First-principles data

Crystal  Theory  Remark  d_min(C–Rh), adsorbate C to surface Rh [angstrom]  d_min(O–Rh), adsorbate O to surface Rh [angstrom]  d_max(C-C) within the adsorbate [angstrom]  Longest C–O bond in the adsorbed species [angstrom]  O–Si bond length in the adsorbate [angstrom]  Longest Si–H bond in the adsorbed species [angstrom]
SiH3OC(CH3)(CHC(CH3)(O)) adsorbate on Rh(111)  rev-vdW-DF2  a lower, chelated state may have been missed; some starts fell apart, so it may be short-lived  2.07  2.05  1.51  1.45  1.70  1.49